Simulation summary

Compound  Space group  Case  Functional  Remark  E_form [eV]
tetragonal Pd2SrGe2  I4/mmm, tetragonal  neutral V_Pd, 25-atom cell, from the pure elements  RPBE  doubtful: it includes the strain energy of another functional's geometry  1.4
W2MoS5Te  Cm  neutral S interstitial, 27-atom cell, from the pure elements  DFT (PBE)  doubtful: it includes the strain energy of another functional's geometry  2.9
monoclinic ordered In0.5Ga0.5Te  Pm, monoclinic  neutral V_In (site 3 of 3), 24-atom cell, from the pure elements  DFT (PBEsol)  doubtful  0.4
tetragonal ordered Hf0.5Zr0.5N  I41/amd, tetragonal  neutral V_N, 32-atom cell, from the pure elements  DFT (PBE)  doubtful: it includes the strain energy of another functional's geometry  3.3